Computed values

gaseous ZrOF, name: fluorooxozirconium / ωB97X-D3(BJ) / harm. freq. (mode 1/3, ascending): 224 1/cm / harm. freq. (mode 2/3, ascending): 644 1/cm / harm. freq. (mode 3/3, ascending): 1003 1/cm
bixbyite Y2O3, vacancy on the Y sublattice neighboring Si at the Y position (V_Y–Si_Y), charge -2, C1 symmetry, local vibrational mode: the 3rd highest of 4, mainly a stretch of O-Si / r²SCAN (remark: its lab check passed, but had no case like this) / harmonic vibrational wavenumber: 762 1/cm / ω_harm (defect ²⁸Si → ³⁰Si): 754 1/cm / harmonic LVM frequency with one ¹⁶O located 1.69 Å from the defect Si replaced by ¹⁸O: 732 1/cm
alpha-cristobalite SiO2 (101) surface carrying 4.9 × 10¹⁴ single silanols/cm², band of the Si-Cl stretch of Cl bonded to Si (mixed with the skeletal bend at Si bonded to two C, Cl and O; one mode per cell) at the reacting site after the step O-H* + SiMe3Cl → O-SiMe2Cl* + CH4, 1.6 nm² supercell / rev-vdW-DF2 (remark: such values missed their lab check in r2SCAN+rVV10; the product may have lower forms) / ω_harm: 439 1/cm
hydroxylated monoclinic HfO2(-111) with terminal and bridging OH densities of 2.3 and 2.3 nm⁻² respectively, band of the skeletal bend at Hf bonded to five O (mixed with the Hf-O stretch of O bonded to C and two Hf; the lower in wavenumber of 2 such; 2 modes per cell) at the reacting site after the step O-H* + Hf(OMe)4 → O-Hf(OMe)3* + MeOH, 1.3 nm² supercell / rev-vdW-DF2 (remark: such values missed their lab check in r2SCAN+rVV10; the product may have lower forms; less sure, as it couples to atoms that were held) / intensity-weighted mean harmonic frequency: 325 1/cm
otherwise hydrogen-saturated 2×1 silicon (001) surface, band of the symmetric C-H stretch of CH3 bonded to Si (one mode per cell) at the reacting site after the step SiH3CH3(g) → SiH2CH3* + H* (at the two atoms of one dimer (bare Ge and bare Ge)), 2.4 nm² supercell / rev-vdW-DF2 (remark: the product may have lower forms) / ω_harm: 2935 1/cm
hydrogen-terminated Si0.5Ge0.5(100) (2×1 reconstruction, one hydrogen atom at each end of every dimer), band of the Ge-H stretch of GeH bonded to Ge and two Si (one mode per cell) at the reacting site after the step Si-H* + MoO2Cl2 → Si-MoO2Cl* + HCl, 1.2 nm² supercell / r2SCAN+rVV10 (remark: one random arrangement of the alloy; the product may have lower forms) / ω_harm: 2099 1/cm / fundamental frequency in the Morse oscillator model: 2020 1/cm / harmonic wavenumber after deuteration (H → D): 1494 1/cm
Si2N2O (space group Cmc21), H at an interstitial site neighboring P at the Si position (H_i–P_Si), charge -2, C1 symmetry, local vibrational mode: the highest of 2, mainly a stretch of N-H / RPBE at r2SCAN's lattice (remark: may depend on the cell's size and k-points; rough, as the stretch pulls hard on its neighbours) / harmonic vibrational wavenumber: 2424 1/cm
gaseous SbS2⁺, singlet, rearranged, cation of: antimony disulfide / ωB97X-D3(BJ) / harm. freq. (mode 1/3, ascending): 362 1/cm / harm. freq. (mode 2/3, ascending): 370 1/cm / harm. freq. (mode 3/3, ascending): 558 1/cm
β-Si3N4(0001) with NH2 and NH coverages of 6.0 and 6.0 nm⁻², band of the bend of NH bonded to two Si (mixed with the Si-N stretch of NH2 bonded to Si; the 3rd highest in wavenumber of 4 such; one mode per cell) at the reacting site after the step N-HfCl3* + NH3 → N-HfCl2(NH2)* + HCl (earlier: HfCl4 binds at N-H and loses Cl as HCl), 1.5 nm² supercell / r2SCAN+rVV10 (remark: such values missed their lab check in r2SCAN+rVV10; the product may have lower forms) / ω_harm: 828 1/cm
clean AlAs(110), gain peak (mostly the As-H stretch of AsH bonded to three Al) in the infrared difference spectrum (after less before, reacting groups only, field normal to the surface, 20 cm-1 line width) of the step AsH2C(CH3)3(g) → AsHC(CH3)3* + H* (at two bonded surface atoms (bare Al and bare As)), 1.4 nm² supercell / r2SCAN+rVV10 (remark: the product may have lower forms) / ω_harm: 2185 1/cm
gaseous MoFCl2⁺, triplet, cation of: dichlorofluoromolybdenum / ωB97X-D3(BJ) / harm. freq. (mode 1/6, ascending): 65 1/cm / harm. freq. (mode 2/6, ascending): 78 1/cm / harm. freq. (mode 3/6, ascending): 135 1/cm / harm. freq. (mode 4/6, ascending): 481 1/cm / harm. freq. (mode 5/6, ascending): 494 1/cm / harm. freq. (mode 6/6, ascending): 807 1/cm
bixbyite In2O3 (space group Ia-3), W at the In position neighboring C at the O position (W_In–C_O), charge +3, C1 symmetry, local vibrational mode: the highest of 2 found about its light atoms, mainly a stretch of W-C / PBEsol at r2SCAN's lattice (remark: its lab check passed, but had no case like this) / harmonic vibrational wavenumber: 897 1/cm
GaN(0001) with 0.75 ML OH and 0.25 ML H2O on the top-layer Ga atoms, band of the torsion of OH2 bonded to Ga (mixed with the torsion of OH bonded to Ga; the 3rd highest in wavenumber of 3 such; one mode per cell), 1.0 nm² supercell / r2SCAN+rVV10 (remark: the slab has an unscreened polarization field) / ω_harm: 740 1/cm / harmonic wavenumber after deuteration (H → D): 538 1/cm
ZnO, N at the O position neighboring Al at the Zn position (N_O–Al_Zn), charge 0, Cs symmetry, local vibrational mode: the 2nd highest of 9 / PBEsol at r2SCAN's lattice (remark: its lab check passed, but had no case like this) / harmonic vibrational wavenumber: 634 1/cm
zinc-blende GaP (space group F-43m), interstitial P, charge +1, Cs symmetry, local vibrational mode: the highest of 6 found about its light atoms / r²SCAN (remark: further local modes may be missing) / harmonic vibrational wavenumber: 482 1/cm / harmonic vibrational frequency (64-site supercell, single k-point): 485 1/cm
AlN(0001) with 0.75 ML OH and 0.25 ML H2O on the top-layer Al atoms, band of the O-H stretch of hydrogen-bonded OH2 bonded to Al (the highest in wavenumber of 6 such; one mode per cell), 1.0 nm² supercell / r2SCAN+rVV10 (remark: the slab has an unscreened polarization field; noisy force constants) / ω_harm: 3319 1/cm / harmonic wavenumber after deuteration (H → D): 2416 1/cm
hydroxylated α-Al2O3(0001), with 15.3 bridging OH per nm², band of the antisymmetric deformation of CH3 bonded to Si (mixed with the antisymmetric deformation of CH3 bonded to N; 4 modes per cell) at the reacting site after the step O-H* + SiMe2(NMe2)2 → O-SiMe2(NMe2)* + HNMe2, 1.4 nm² cell / GGA-PBEsol (remark: such values missed their lab check in r2SCAN+rVV10; the product may have lower forms) / intensity-weighted mean harmonic frequency: 1402 1/cm
amorphous InGaZnO4 with 6.9 OH per nm², band of the O-H stretch of weakly hydrogen-bonded OH bonded to Ga (one mode per cell), 1.2 nm² cell / GGA-PBEsol (remark: such values missed their lab check in r2SCAN+rVV10; one small patch, and a learned potential made the glass) / ω_harm: 3482 1/cm
gaseous SiFClI, name: chlorofluoroiodosilyl radical / ωB97X-D3(BJ) / harm. freq. (mode 1/6, ascending): 124 1/cm / harm. freq. (mode 2/6, ascending): 189 1/cm / harm. freq. (mode 3/6, ascending): 264 1/cm / harm. freq. (mode 4/6, ascending): 390 1/cm / harm. freq. (mode 5/6, ascending): 573 1/cm / harm. freq. (mode 6/6, ascending): 893 1/cm
gaseous V(O)H, name: hydridooxovanadium / ωB97X-D3(BJ) / harm. freq. (mode 1/3, ascending): 366 1/cm / harm. freq. (mode 2/3, ascending): 1115 1/cm / harm. freq. (mode 3/3, ascending): 1644 1/cm
OH/4H-SiC(0001) (1 ML, Si on-top sites), band of the antisymmetric Si-O stretch of O bonded to two Si (one mode per cell) at the reacting site after the step O-H* + SiMe3(NMe2) → O-SiMe3* + HNMe2, 1.0 nm² supercell / r2SCAN+rVV10 (remark: an idealized termination; the product may have lower forms) / ω_harm: 1053 1/cm / harmonic wavenumber after deuteration (H → D): 1054 1/cm